First-principles data

* N dangling bond (backed by two Si) with added H near the interface of SiO2 on Si3N4 (model 2), 1.6 Å into the a-Si₃N₄ from interface 2: r²SCAN (remark: one site in one model; one charge is only metastable; the glass itself may hold the carrier; a lower structure may be missing; the carrier is trapped on other atoms nearby; the same calculation in HSE06 missed its lab check) E(+1/0) − E_V, with E_V of amorphous Si₃N₄ -0.46 eV
* HfZrO4 in Pc, F on O's site next to La on Hf's site, polar orthorhombic phase, Hf and Zr in alternate (001) planes, charge +1, spin 1/2, on the O site with 1 Hf and 2 Zr at a mean 2.11 Å, about C1 symmetry, nucleus: Hf with 7 O at 2.02 to 2.27 Å, 2.1 Å from the atom with the most spin: PBEsol on HSE06 geometries (remark: a lower, rearranged state exists) N↑ − N↓ in the atom's Voronoi cell -0.008 electrons